| Compound | Space group | Case | Theory | Remark | Cleavage energy [J/m2] |
|---|---|---|---|---|---|
| SnHgSe<sub>2</sub> (tin mercury selenide) | R3m | two-dimensional (2D) nanosheet, thickness 1 layer | rVV10 | - | 0.38 |
| S1 Sb6 Se3 Te5 | Cm | two-dimensional (2D) nanosheet, thickness 1 layer | rVV10 | - | 0.41 |
| Nb2 S4 Se2 W1 | Cm | two-dimensional (2D) nanosheet, 2 monolayers | r²SCAN+D3(BJ) | - | 0.50 |
| Ge2 Se1 Te1 | Pmc2<sub>1</sub> | two-dimensional (2D) nanosheet, 3 monolayers | rev-vdW-DF2 | doubtful: the cells may differ in a second way, such as a distortion that only some of them made, so their differences needn't come from the stated change | 0.42 |
| VSe<sub>2</sub> (vanadium selenide) | R3m | two-dimensional (2D) nanosheet, 3 monolayers | rVV10 | - | 0.47 |
| S1 Se3 Sn1 Ti1 | Cm | two-dimensional (2D) nanosheet, 2 monolayers | r²SCAN+D3(BJ) | - | 0.35 |
| Br2 Ca3 Cu2 O4 | I4/mmm | two-dimensional (2D) nanosheet, 2 monolayers | rVV10 | - | 0.36 |
| LaPtI (lanthanum platinum iodide) | P-3m1 | two-dimensional (2D) nanosheet, 2 monolayers | HSE06+D3 | - | 0.16 |
| LiC12 | P6/mmm | sheet, 1 layer | r²SCAN+D3(BJ) | - | 0.39 |
| PdCo2Ta4Se12 | C2/m | sheet, 1 layer | rVV10 | - | 0.45 |
| SnWMoS<sub>6</sub> (tin tungsten molybdenum sulfide) | Cm | two-dimensional (2D) nanosheet, thickness 1 layer | HSE06+D3 | - | 0.30 |
| F2 O6 P2 Sn1 | P-3 | two-dimensional (2D) nanosheet, thickness 1 layer | SevenNet-l3i5+D3(BJ) (machine-learned potential) | - | 0.23 |
| S1 Te1 W1 | R3m | two-dimensional (2D) nanosheet, 2 monolayers | r²SCAN+D3(BJ) | - | 0.48 |
| Ge2 Te3 | P-31m | two-dimensional (2D) nanosheet, 4 monolayers | r²SCAN+rVV10 | - | 0.35 |
| Hf3TiTe8 | R-3m | sheet, 3 layers | r²SCAN+D3(BJ) | - | 0.34 |
| Ge1 I2 | P-3m1 | two-dimensional (2D) nanosheet, 4 monolayers | rev-vdW-DF2 | - | 0.21 |
| Zr4TaS10 | C2/m | sheet, 2 layers | rVV10 | - | 0.42 |
| γ-InSe | R3m | two-dimensional (2D) nanosheet, 2 monolayers | r²SCAN+D3(BJ) | - | 0.26 |
| YBr<sub>3</sub> (yttrium bromide) | R-3 | two-dimensional (2D) nanosheet, 2 monolayers | PET-MAD-S 1.6+D3(BJ) (machine-learned potential) | - | 0.19 |
| CaMgP2Se6 | R3 | sheet, 3 layers | r²SCAN+D3(BJ) | - | 0.28 |
| CaI<sub>2</sub> (calcium iodide) | R-3m | two-dimensional (2D) nanosheet, 2 monolayers | r²SCAN+D3(BJ) | - | 0.17 |
| 2H-WS<sub>2</sub> | P6<sub>3</sub>/mmc | two-dimensional (2D) nanosheet, thickness 1 layer | rev-vdW-DF2 | - | 0.37 |
| W3Mo2S7Se3 | Cm | sheet, 2 layers | rVV10 | - | 0.49 |
| H1 Hf1 I1 Te1 | R3m | two-dimensional (2D) nanosheet, thickness 1 layer | rVV10 | - | 0.42 |
| Mo2 Se3 Te1 | C2/m | two-dimensional (2D) nanosheet, thickness 1 layer | r²SCAN+D3(BJ) | - | 0.45 |
| Ga1 In1 S2 Se1 | Cmc2<sub>1</sub> | two-dimensional (2D) nanosheet, 2 monolayers | DFT (LDA) | - | 0.18 |
| CuC<sub>3</sub>NH<sub>4</sub>I | P-1 | two-dimensional (2D) nanosheet, 2 monolayers | rVV10 | - | 0.28 |
| Hf2ZrSn2S10 | Cm | sheet, 2 layers | r²SCAN+rVV10 | - | 0.29 |
| PbZnTe<sub>2</sub> (lead zinc telluride) | P3m1 | two-dimensional (2D) nanosheet, 2 monolayers | rVV10 | - | 0.35 |
| HgGaTeI | P3m1 | sheet, 1 layer | rVV10 | - | 0.33 |
| Bi2 Sb1 Sc1 Te6 | Pm | two-dimensional (2D) nanosheet, thickness 1 layer | rVV10 | - | 0.40 |
| HfS2Cl2 | C2/m | sheet, 2 layers | r²SCAN+D3(BJ) | - | 0.26 |